First-principles data

bare Cu(111) surface versus a methylated amorphous SiO2 surface used to model SiOCH, with 2.8 Si-CH3 and 1.4 OH per nm², initial uptake of HfCl4 after the inhibitor bis(dimethylamino)dimethylsilane (100 Pa; a layer with a one-molecule gap in each cell wherever it stays, which leaves SiOCH with none), precursor partial pressure 10 Pa
functional: transition-state theory on optB88-vdW//r²SCAN+rVV10 (no better than guessing on published processes)
remark: r2SCAN+rVV10 missed its lab check on sticking probabilities; first steps on ideal surfaces, not a film's selectivity; one patch of a glass that a learned potential made; the limits are for a further step that takes 1 s or no time; the slab may have a lower form; this approach missed its lab check on selectivity
lower limit of log10 of the uptake-rate ratio Cu(111)/SiOCH at 150 °C: -8.0
lower limit of log10 of the uptake-rate ratio Cu(111)/SiOCH at 250 °C: -9.0
lower limit of log10 of the uptake-rate ratio Cu(111)/SiOCH at 350 °C: -9.5
upper bound on log10 of the uptake-rate ratio, Cu(111) to SiOCH, at 150 °C: 0.1
upper bound on log10 of the uptake-rate ratio, Cu(111) to SiOCH, at 250 °C: 0.5
upper bound on log10 of the uptake-rate ratio, Cu(111) to SiOCH, at 350 °C: 1.0